Computed values

A neutral P vacancy (next to 2 B) in Al5B2P7 (Cm) (28-atom cell, from the pure elements) was studied in PET-OMat-S (machine-learned potential), where its formation energy E<sub>f</sub> equals 3.8 eV.
Within WC, neutral Vac<sub>Sb</sub> (next to 4 In) in In<sub>3</sub>Ga<sub>2</sub>As<sub>3</sub>Sb<sub>2</sub> (#8) (30-atom cell, chemical potentials of the pure elements) (remark: doubtful: it includes the strain energy of another functional's geometry) is found to have a formation energy E<sub>f</sub> of 1.5 eV.
Within PBE+D3(BJ), neutral Vac<sub>Cl</sub> (site 2 of 3) in Ca<sub>6</sub>PBiCl<sub>6</sub> (#123) (28-atom cell, chemical potentials of the pure elements) (remark: doubtful: it includes the strain energy of another functional's geometry) is found to have a formation energy E<sub>f</sub> of 4.9 eV.
Neutral Ru<sub>Ge</sub> in Ru<sub>4</sub>GeSi<sub>3</sub> (#146) (32-atom cell, chemical potentials of the pure elements) was studied in PBE, where its formation energy E<sub>f</sub> equals 2.1 eV.